Formula; Symmetry; Method; Lowest optical phonon at the zone centre (negative if imaginary) [cm⁻¹]
Ag₂CuSn; Pmn2₁, orthorhombic; MACE-MPA-0 (machine-learned potential); 57.99
HgZn₂SeTe₂; P3m1, trigonal; GGA-PBEsol; 22.52